Ti6NiAg3Al2 (space group I4mm) was studied in HSE06 (remark: doubtful: it includes the strain energy of another functional's geometry), where its E_f equals -0.07 eV atom⁻¹.